Calculated properties

With DFT (r2SCAN), we obtain for Ba2Zn2SiSn (P-6m2, no. 187) a density of states N(E) averaged over approximately E_F ± 0.2 eV of 0.242 states/eV per atom.
With BLYP, we obtain for Mg5PdGa (P4/mmm, no. 123) a ΔE_f of -0.36 eV/atom.
With LC-ωPBE, we obtain for CsRbSr2Bi2 (P4mm, no. 99) a mean atomic volume of 48.0 Å^3/atom.
Calculations on NbRuMo4 (Cmmm, no. 65) with SevenNet-l3i5 (machine-learned potential) yield a Hill-averaged shear modulus G_H of 50.00 GPa, a modulus of elasticity (Hill average) of 139.3 GPa, a Poisson's ratio ν_H in the Hill approximation of 0.393, an isotropic aggregate V_P of 5.331 km s⁻¹, a polycrystalline transverse sound velocity of 2.236 km s⁻¹ and a Debye temperature Θ_D from the average sound velocity of 298.9 K.
With DFT (r2SCAN), we obtain for Y3PSe2 (P-3m1, no. 164) a (ρλ)_c of 14.84 10⁻¹⁶ Ω m².
Calculations on Zr3N2 (R-3m, no. 166) (at 3 GPa) with DFT (r2SCAN) (remark: doubtful: the average over energy may be far from the value at the Fermi level itself, and can even change the other way) yield a density of states N(E) averaged over approximately E_F ± 0.2 eV of 0.425 states/eV per atom.
With PET-MAD-S 1.6 (machine-learned potential), we obtain for CdHgZn4S2Te4 (C222) a Hill-averaged shear modulus G_H of 21.42 GPa, a modulus of elasticity (Hill average) of 56.38 GPa, a max. Γ phonon freq. (computed cell) of 256.5 cm⁻¹, an alloy formation enthalpy from the I-4m2 parent compounds CdZn2STe2 and HgZn2STe2 of 0.105 meV/atom, a Poisson's ratio ν_H in the Hill approximation of 0.316 and an isotropic aggregate V_P of 3.697 km s⁻¹.
Calculations on FeCo2In4 (I4/mmm, no. 139) with DFT (PBEsol) (remark: doubtful) yield a polycrystalline transverse sound velocity of 2.613 km s⁻¹ and a Debye temperature Θ_D from the average sound velocity of 339.0 K.
With r²SCAN+D4, we obtain for NaLi2AgI4 (I-42m, no. 121) (-3% uniaxial strain along [110]) a mean atomic volume of 35.3 Å^3/atom.
With MACE-MPA-0 (machine-learned potential), we obtain for Ca2SnGeSe4 (P2/m, no. 10) a B_0 of 52 GPa.
Calculations on CoPd5GeSi2 (Amm2, no. 38) with MACE-MPA-0 (machine-learned potential) yield a ΔE_f of -0.55 eV/atom.
With DFT-LDA, we obtain for Cs2NaInI4 (P2/m, no. 10) (+2% biaxial strain in the (001) plane) an elastic strain energy of 1.518 meV/atom and an average in-plane normal stress (+ tensile, − compressive) of 0.276 GPa.
With DFT (r2SCAN), we obtain for CdAl4P4Te (R3m) a lowest q = 0 optical phonon frequency ν_opt (minus sign if imaginary) of 32.75 cm⁻¹.
With DFT (r2SCAN), we obtain for NiGa (Cmcm, no. 63) (remark: without LO-TO splitting) a top zone-centre optical mode of 273 cm⁻¹.
Calculations on Cs2SbOF5 (I4mm) with DFT (PBEsol) yield a static ε_r of 6.6.
Calculations on NbZr2TiN4 (Pmm2, no. 25) with SevenNet-l3i5 (machine-learned potential) yield a mean atomic volume of 11.2 Å^3/atom.